r²SCAN run on MnP-type PdSi (space group Pnma) finished: density = 7.56 g/cm^3, energy above the lowest-energy combination of other phases = 2 meV per atom, E_coh = 4.89 eV/atom, D(EF) = 0.25 per eV per atom [experiment: density 7.69 g/cm³]
r2SCAN+rVV10 run on Ga3Te4I (space group C2) finished: density = 5.37 g/cm^3, energy above the lowest-energy combination of other phases = 44 meV per atom, E_coh = 2.95 eV/atom
r2SCAN+rVV10 run on Hf4S5 (space group Cm) finished: density = 8.77 g/cm^3, energy above the lowest-energy combination of other phases = 15 meV per atom, E_coh = 6.43 eV/atom, D(EF) = 0.27 per eV per atom
r²SCAN run on WFe4B2P (space group I4/mcm) finished: density = 9.08 g/cm^3, energy above the lowest-energy combination of other phases = 170 meV per atom, E_coh = 5.46 eV/atom, D(EF) = 0.28 per eV per atom
r²SCAN run on PrZn3MnN4 (space group P-1) finished: density = 6.62 g/cm^3, energy above the lowest-energy combination of other phases = 27 meV per atom
r²SCAN run on VPd5 (space group I4_1/amd) finished: density = 11.00 g/cm^3, energy above the lowest-energy combination of other phases = -7 meV per atom, E_coh = 4.42 eV/atom, D(EF) = 0.99 per eV per atom
r²SCAN run on BaCu3PSe5 (space group P1) finished: density = 5.22 g/cm^3, energy above the lowest-energy combination of other phases = 60 meV per atom, E_coh = 3.62 eV/atom, D(EF) = 0.25 per eV per atom
r²SCAN run on Ti3VN4 (space group I4/mmm) finished: density = 5.54 g/cm^3, energy above the lowest-energy combination of other phases = 16 meV per atom, E_coh = 6.52 eV/atom, D(EF) = 0.46 per eV per atom
r²SCAN run on strontia (SrO) (space group P6_3/mmc) finished: density = 5.09 g/cm^3, energy above the lowest-energy combination of other phases = 91 meV per atom, E_coh = 5.20 eV/atom [experiment: SrO (Fm-3m): cohesive energy 1002 kJ/mol (atomization energy of the solid, per formula unit); SrO (cubic, Fm-3m): density 5.1 g/cm³ (298 K)]
r²SCAN run on CaAlO2 (space group P2_1/c) finished: density = 3.10 g/cm^3, energy above the lowest-energy combination of other phases = 153 meV per atom, E_coh = 5.71 eV/atom, D(EF) = 0.05 per eV per atom
r2SCAN+rVV10 run on Mn2Au2Te (space group Cmcm) finished: density = 9.73 g/cm^3, energy above the lowest-energy combination of other phases = 229 meV per atom, E_coh = 3.59 eV/atom, D(EF) = 0.26 per eV per atom
r²SCAN run on Ba5Zr2P3 (space group P3m1) finished: density = 3.89 g/cm^3, energy above the lowest-energy combination of other phases = 121 meV per atom, E_coh = 4.03 eV/atom, D(EF) = 0.51 per eV per atom
r²SCAN run on YCo (space group P6_3/mmc) finished: density = 5.87 g/cm^3, energy above the lowest-energy combination of other phases = 18 meV per atom, E_coh = 4.52 eV/atom, D(EF) = 0.53 per eV per atom
r2SCAN+rVV10 run on Ta5VBi2 (space group I4/mcm) finished: density = 15.00 g/cm^3, E_coh = 6.17 eV/atom, D(EF) = 0.696 per eV per atom
r²SCAN run on CrFeGe (space group P4/nmm) finished: density = 7.01 g/cm^3, energy above the lowest-energy combination of other phases = -26 meV per atom, E_coh = 4.08 eV/atom, D(EF) = 0.35 per eV per atom
r²SCAN run on Mg4Ti3VN8 (space group P6_3/mmc) finished: density = 4.35 g/cm^3, energy above the lowest-energy combination of other phases = 30 meV per atom, E_coh = 5.44 eV/atom, D(EF) = 0.02 per eV per atom